Relaxed structures from a DFT study of Ru(C2H5)Cl(CO)3 adsorbed on Al/Ru-terminated RuAl(110)

They can include metastable forms and reference structures, such as a clean host or a free molecule. Learned potentials proposed many of the starting structures, and made any amorphous part.

A slab (Al56C5ClH5O3Ru57), relaxed in rev-vdW-DF2 with the first 56 atoms held:
127
Lattice="14.6617 0 0 -4.8872 12.0953 0 0 0 25" pbc="T T F"
Al 3.665 0 6
Al 10.996 0 6
Ru 1.222 0.864 6
Ru 8.553 0.864 6
Al 6.109 1.728 6
Al 13.44 1.728 6
Ru 3.665 2.592 6
Ru 10.996 2.592 6
Al 1.222 3.456 6
Al 8.553 3.456 6
Ru -1.222 4.32 6
Ru 6.109 4.32 6
Al 3.665 5.184 6
Al 10.996 5.184 6
Ru 1.222 6.048 6
Ru 8.553 6.048 6
Al -1.222 6.912 6
Al 6.109 6.912 6
Ru 3.665 7.776 6
Ru 10.996 7.776 6
Al 1.222 8.639 6
Al 8.553 8.639 6
Ru -1.222 9.503 6
Ru 6.109 9.503 6
Al -3.665 10.367 6
Al 3.665 10.367 6
Ru 1.222 11.231 6
Ru 8.553 11.231 6
Al 0 0 8.116
Al 7.331 0 8.116
Ru 4.887 0.864 8.116
Ru 12.218 0.864 8.116
Al 2.444 1.728 8.116
Al 9.774 1.728 8.116
Ru 0 2.592 8.116
Ru 7.331 2.592 8.116
Al 4.887 3.456 8.116
Al 12.218 3.456 8.116
Ru 2.444 4.32 8.116
Ru 9.774 4.32 8.116
Al 0 5.184 8.116
Al 7.331 5.184 8.116
Ru -2.444 6.048 8.116
Ru 4.887 6.048 8.116
Al 2.444 6.912 8.116
Al 9.774 6.912 8.116
Ru 0 7.776 8.116
Ru 7.331 7.776 8.116
Al -2.444 8.639 8.116
Al 4.887 8.639 8.116
Ru 2.444 9.503 8.116
Ru 9.774 9.503 8.116
Al 0 10.367 8.116
Al 7.331 10.367 8.116
Ru -2.444 11.231 8.116
Ru 4.887 11.231 8.116
Ru 1.224 0.86 10.205
Ru 8.572 0.854 10.217
Al 6.118 1.722 10.205
Al 13.446 1.728 10.223
Ru 3.667 2.591 10.223
Ru 11.004 2.592 10.208
Al 1.214 3.448 10.175
Al 8.557 3.451 10.201
Ru -1.224 4.327 10.206
Ru 6.099 4.324 10.221
Al 3.676 5.175 10.246
Al 10.998 5.186 10.2
Ru 1.207 6.043 10.201
Ru 8.561 6.054 10.205
Al -1.217 6.919 10.241
Al 6.128 6.91 10.229
Ru 3.657 7.776 10.218
Ru 10.993 7.775 10.212
Al 1.206 8.65 10.23
Al 8.54 8.629 10.221
Ru -1.223 9.489 10.215
Ru 6.113 9.512 10.192
Al -3.66 10.366 10.201
Al 3.659 10.376 10.225
Ru 1.226 11.223 10.218
Ru 8.56 11.228 10.211
Al -1.222 12.09 10.207
Al 6.114 12.089 10.237
Al 2.399 6.877 12.179
Al 4.933 8.64 12.183
Al -0.003 0.031 12.341
Al 7.284 0.041 12.301
Ru 4.869 0.878 12.305
Ru 12.231 0.863 12.309
Al 9.798 1.729 12.346
Ru 0.071 2.64 12.292
Ru 7.36 2.579 12.297
Al 4.932 3.419 12.322
Al 12.263 3.435 12.341
Ru 9.813 4.315 12.291
Al 7.393 5.128 12.285
Al -0.017 5.216 12.337
Ru 12.193 6.034 12.299
Al 9.755 6.926 12.341
Al -2.459 8.631 12.343
Ru 9.766 9.516 12.283
Al -0.041 10.42 12.302
Al 7.318 10.353 12.326
Ru -2.468 11.223 12.301
Al 2.447 1.696 12.354
Ru 2.468 4.316 12.407
Ru 7.301 7.724 12.403
Ru 0.022 7.826 12.425
Ru 4.84 11.208 12.403
Ru 4.914 6.024 12.507
Ru 2.388 9.575 12.517
C 3.416 5.416 13.766
C 1.622 8.214 13.945
C 3.961 9.844 13.9
Ru 3.582 7.901 14.259
Cl 6.062 7.175 14.516
O 0.592 8.029 14.604
O 4.466 10.769 14.558
O 3.265 5.744 14.947
H 2.667 9.466 16.246
C 3.336 8.595 16.276
H 4.351 8.938 16.527
H 1.843 7.141 16.917
C 2.831 7.522 17.213
H 3.519 6.669 17.288
H 2.728 7.954 18.225

A slab (Al56C5ClH5O3Ru57), relaxed in rev-vdW-DF2 with the first 56 atoms held:
127
Lattice="14.6617 0 0 -4.8872 12.0953 0 0 0 25" pbc="T T F"
Al 3.665 0 6
Al 10.996 0 6
Ru 1.222 0.864 6
Ru 8.553 0.864 6
Al 6.109 1.728 6
Al 13.44 1.728 6
Ru 3.665 2.592 6
Ru 10.996 2.592 6
Al 1.222 3.456 6
Al 8.553 3.456 6
Ru -1.222 4.32 6
Ru 6.109 4.32 6
Al 3.665 5.184 6
Al 10.996 5.184 6
Ru 1.222 6.048 6
Ru 8.553 6.048 6
Al -1.222 6.912 6
Al 6.109 6.912 6
Ru 3.665 7.776 6
Ru 10.996 7.776 6
Al 1.222 8.639 6
Al 8.553 8.639 6
Ru -1.222 9.503 6
Ru 6.109 9.503 6
Al -3.665 10.367 6
Al 3.665 10.367 6
Ru 1.222 11.231 6
Ru 8.553 11.231 6
Al 0 0 8.116
Al 7.331 0 8.116
Ru 4.887 0.864 8.116
Ru 12.218 0.864 8.116
Al 2.444 1.728 8.116
Al 9.774 1.728 8.116
Ru 0 2.592 8.116
Ru 7.331 2.592 8.116
Al 4.887 3.456 8.116
Al 12.218 3.456 8.116
Ru 2.444 4.32 8.116
Ru 9.774 4.32 8.116
Al 0 5.184 8.116
Al 7.331 5.184 8.116
Ru -2.444 6.048 8.116
Ru 4.887 6.048 8.116
Al 2.444 6.912 8.116
Al 9.774 6.912 8.116
Ru 0 7.776 8.116
Ru 7.331 7.776 8.116
Al -2.444 8.639 8.116
Al 4.887 8.639 8.116
Ru 2.444 9.503 8.116
Ru 9.774 9.503 8.116
Al 0 10.367 8.116
Al 7.331 10.367 8.116
Ru -2.444 11.231 8.116
Ru 4.887 11.231 8.116
Al 10.978 0.002 10.23
Ru 1.238 0.869 10.199
Ru 8.545 0.858 10.205
Al 6.108 1.726 10.201
Al 13.43 1.737 10.247
Ru 3.667 2.586 10.205
Ru 11.008 2.588 10.222
Al 1.228 3.463 10.175
Al 8.549 3.461 10.201
Ru -1.223 4.322 10.225
Ru 6.101 4.319 10.208
Al 3.66 5.184 10.222
Al 10.987 5.189 10.205
Ru 1.22 6.051 10.205
Ru 8.533 6.058 10.217
Al -1.221 6.918 10.207
Al 6.104 6.917 10.238
Ru 3.658 7.779 10.211
Ru 10.992 7.783 10.219
Al 1.215 8.641 10.201
Al 8.559 8.631 10.226
Ru -1.221 9.519 10.215
Ru 6.105 9.494 10.191
Al -3.652 10.356 10.229
Al 3.677 10.377 10.22
Ru 1.225 11.232 10.212
Ru 8.56 11.23 10.218
Al -1.225 12.089 10.24
Al 0.043 0.04 12.173
Al 7.283 10.363 12.182
Ru 4.912 0.877 12.299
Al 2.461 1.699 12.336
Al 9.717 1.783 12.283
Ru 7.295 2.596 12.291
Al 4.844 3.476 12.341
Al 12.173 3.49 12.324
Ru 2.373 4.273 12.291
Ru 9.745 4.332 12.298
Al 7.307 5.182 12.346
Ru -2.425 6.033 12.305
Ru 4.873 6.048 12.31
Al 2.446 6.882 12.341
Al 9.821 6.87 12.301
Ru 0.024 7.784 12.302
Al -2.404 8.588 12.303
Al 4.898 8.652 12.325
Ru 2.452 9.492 12.283
Al 0.014 10.376 12.343
Al 2.463 12.082 12.341
Ru -0.024 2.596 12.414
Al -0.003 5.216 12.355
Ru 7.377 7.797 12.405
Ru -2.467 11.184 12.418
Ru 4.916 11.283 12.402
Ru 12.201 0.883 12.509
Ru 9.828 9.431 12.525
C 13.696 1.496 13.779
C 8.252 9.156 13.913
C -4.071 10.801 13.938
Ru 8.627 11.095 14.262
Cl 6.145 11.834 14.506
O 7.737 8.231 14.562
O -3.037 11.023 14.583
O 13.844 1.158 14.958
H 9.656 8.567 16.311
C 8.728 10.54 16.322
H 7.706 10.179 16.512
H -3.868 9.908 16.62
C 9.77 9.549 16.791
H 8.863 11.535 16.773
H 9.657 9.39 17.879

A slab (Al56C5ClH5O3Ru57), relaxed in rev-vdW-DF2 with the first 56 atoms held:
127
Lattice="14.6617 0 0 -4.8872 12.0953 0 0 0 25" pbc="T T F"
Al 3.665 0 6
Al 10.996 0 6
Ru 1.222 0.864 6
Ru 8.553 0.864 6
Al 6.109 1.728 6
Al 13.44 1.728 6
Ru 3.665 2.592 6
Ru 10.996 2.592 6
Al 1.222 3.456 6
Al 8.553 3.456 6
Ru -1.222 4.32 6
Ru 6.109 4.32 6
Al 3.665 5.184 6
Al 10.996 5.184 6
Ru 1.222 6.048 6
Ru 8.553 6.048 6
Al -1.222 6.912 6
Al 6.109 6.912 6
Ru 3.665 7.776 6
Ru 10.996 7.776 6
Al 1.222 8.639 6
Al 8.553 8.639 6
Ru -1.222 9.503 6
Ru 6.109 9.503 6
Al -3.665 10.367 6
Al 3.665 10.367 6
Ru 1.222 11.231 6
Ru 8.553 11.231 6
Al 0 0 8.116
Al 7.331 0 8.116
Ru 4.887 0.864 8.116
Ru 12.218 0.864 8.116
Al 2.444 1.728 8.116
Al 9.774 1.728 8.116
Ru 0 2.592 8.116
Ru 7.331 2.592 8.116
Al 4.887 3.456 8.116
Al 12.218 3.456 8.116
Ru 2.444 4.32 8.116
Ru 9.774 4.32 8.116
Al 0 5.184 8.116
Al 7.331 5.184 8.116
Ru -2.444 6.048 8.116
Ru 4.887 6.048 8.116
Al 2.444 6.912 8.116
Al 9.774 6.912 8.116
Ru 0 7.776 8.116
Ru 7.331 7.776 8.116
Al -2.444 8.639 8.116
Al 4.887 8.639 8.116
Ru 2.444 9.503 8.116
Ru 9.774 9.503 8.116
Al 0 10.367 8.116
Al 7.331 10.367 8.116
Ru -2.444 11.231 8.116
Ru 4.887 11.231 8.116
Al 11.003 0.006 10.17
Ru 1.212 0.858 10.212
Ru 8.546 0.868 10.222
Al 6.094 1.731 10.207
Al 13.43 1.721 10.215
Ru 3.642 2.592 10.214
Ru 10.992 2.596 10.206
Al 1.214 3.451 10.223
Al 8.551 3.456 10.202
Ru -1.23 4.318 10.213
Ru 6.104 4.327 10.217
Al 3.669 5.169 10.244
Al 10.995 5.183 10.204
Ru 1.215 6.03 10.192
Ru 8.561 6.048 10.218
Al -1.204 6.915 10.242
Al 6.143 6.91 10.225
Ru 3.679 7.781 10.22
Ru 11.005 7.774 10.214
Al 1.214 8.637 10.213
Al 8.554 8.623 10.222
Ru -1.218 9.49 10.217
Ru 6.127 9.508 10.218
Al -3.659 10.361 10.192
Al 3.682 10.382 10.221
Ru 1.236 11.224 10.228
Ru 8.559 11.222 10.21
Al -1.224 12.092 10.204
Al 2.414 6.872 12.167
Al 4.976 8.648 12.242
Al 14.608 0.023 12.347
Al 7.278 0.059 12.324
Ru 12.139 0.82 12.29
Ru 4.848 0.874 12.302
Al 9.757 1.767 12.35
Ru -0.026 2.593 12.301
Ru 7.335 2.603 12.302
Al 4.909 3.42 12.303
Al 12.204 3.422 12.341
Ru 9.77 4.333 12.3
Al -0.006 5.197 12.329
Al 7.327 5.17 12.317
Ru 12.205 6.024 12.297
Al 9.777 6.927 12.337
Al -2.419 8.613 12.345
Ru 9.8 9.518 12.286
Al -0.05 10.416 12.306
Al 7.344 10.353 12.349
Ru -2.489 11.224 12.292
Al 2.41 1.715 12.35
Ru 2.441 4.292 12.396
Ru 4.833 5.989 12.423
Ru 7.339 7.724 12.406
Ru 0.073 7.822 12.421
Ru 2.43 9.545 12.449
Ru 4.855 11.252 12.413
C 3.885 10.203 13.79
C 1.752 8.166 13.928
C 3.557 5.785 13.977
Ru 3.701 7.767 14.261
O 2.961 4.831 14.499
Cl 6.356 7.96 14.612
O 0.683 8.087 14.557
O 3.892 9.96 14.994
C 3.785 7.236 16.341
H 4.432 6.351 16.423
H 1.881 6.191 16.52
H 4.315 8.111 16.748
H 1.8 7.925 16.916
C 2.43 7.028 16.976
H 2.561 6.793 18.049

A slab (Al56C5ClH5O3Ru57), relaxed in rev-vdW-DF2 with the first 56 atoms held:
127
Lattice="14.6617 0 0 -4.8872 12.0953 0 0 0 25" pbc="T T F"
Al 3.665 0 6
Al 10.996 0 6
Ru 1.222 0.864 6
Ru 8.553 0.864 6
Al 6.109 1.728 6
Al 13.44 1.728 6
Ru 3.665 2.592 6
Ru 10.996 2.592 6
Al 1.222 3.456 6
Al 8.553 3.456 6
Ru -1.222 4.32 6
Ru 6.109 4.32 6
Al 3.665 5.184 6
Al 10.996 5.184 6
Ru 1.222 6.048 6
Ru 8.553 6.048 6
Al -1.222 6.912 6
Al 6.109 6.912 6
Ru 3.665 7.776 6
Ru 10.996 7.776 6
Al 1.222 8.639 6
Al 8.553 8.639 6
Ru -1.222 9.503 6
Ru 6.109 9.503 6
Al -3.665 10.367 6
Al 3.665 10.367 6
Ru 1.222 11.231 6
Ru 8.553 11.231 6
Al 0 0 8.116
Al 7.331 0 8.116
Ru 4.887 0.864 8.116
Ru 12.218 0.864 8.116
Al 2.444 1.728 8.116
Al 9.774 1.728 8.116
Ru 0 2.592 8.116
Ru 7.331 2.592 8.116
Al 4.887 3.456 8.116
Al 12.218 3.456 8.116
Ru 2.444 4.32 8.116
Ru 9.774 4.32 8.116
Al 0 5.184 8.116
Al 7.331 5.184 8.116
Ru -2.444 6.048 8.116
Ru 4.887 6.048 8.116
Al 2.444 6.912 8.116
Al 9.774 6.912 8.116
Ru 0 7.776 8.116
Ru 7.331 7.776 8.116
Al -2.444 8.639 8.116
Al 4.887 8.639 8.116
Ru 2.444 9.503 8.116
Ru 9.774 9.503 8.116
Al 0 10.367 8.116
Al 7.331 10.367 8.116
Ru -2.444 11.231 8.116
Ru 4.887 11.231 8.116
Ru 1.221 0.872 10.212
Ru 8.548 0.855 10.219
Al 6.093 1.72 10.22
Al 13.439 1.726 10.21
Ru 3.664 2.597 10.221
Ru 11.012 2.596 10.194
Al 1.223 3.457 10.207
Al 8.555 3.465 10.217
Ru -1.22 4.323 10.208
Ru 6.108 4.303 10.228
Al 3.665 5.191 10.206
Al 10.986 5.175 10.247
Ru 1.215 6.05 10.212
Ru 8.565 6.041 10.219
Al -1.226 6.91 10.208
Al 6.117 6.909 10.203
Ru 3.666 7.772 10.219
Ru 11.004 7.775 10.214
Al 1.243 8.641 10.226
Al 8.56 8.64 10.202
Ru -1.213 9.495 10.209
Ru 6.107 9.509 10.215
Al 3.657 10.337 10.225
Al -3.657 10.373 10.213
Ru 1.211 11.217 10.212
Ru 8.563 11.247 10.213
Al -1.231 12.09 10.164
Al 6.125 12.087 10.243
Al 9.823 1.754 12.172
Al 2.405 12.017 12.226
Ru -0.02 2.593 12.288
Al 4.838 3.514 12.32
Al 12.189 3.488 12.323
Ru 2.419 4.354 12.302
Al -0.021 5.177 12.338
Al 7.281 5.224 12.307
Ru -2.436 6.078 12.31
Ru 4.868 6.081 12.303
Al 2.44 6.934 12.348
Ru 0.002 7.765 12.289
Ru 7.357 7.774 12.299
Al 4.933 8.647 12.315
Al -2.422 8.682 12.347
Ru 9.803 9.492 12.297
Al 0.024 10.345 12.348
Al 7.378 10.336 12.294
Ru -2.368 11.29 12.285
Al -4.842 12.077 12.349
Ru 4.87 0.888 12.401
Ru 12.255 0.864 12.396
Al 2.41 1.778 12.354
Ru 9.698 4.277 12.43
Al 9.786 6.897 12.355
Ru 2.514 9.497 12.428
Ru 4.969 11.266 12.418
Ru 7.298 2.61 12.457
C 6.185 1.44 13.773
C 10.497 0.332 13.942
C 8.833 2.816 13.954
Ru 8.571 0.843 14.255
O 11.59 0.543 14.49
O 9.253 3.794 14.589
Cl 2.751 10.495 14.648
O 6.418 1.331 14.973
C 9.217 0.839 16.312
H 10.064 1.536 16.339
H 4.698 11.91 16.477
H 7.723 2.222 17.096
H 7.284 0.508 17.275
C 8.123 1.216 17.285
H 8.543 1.22 18.308
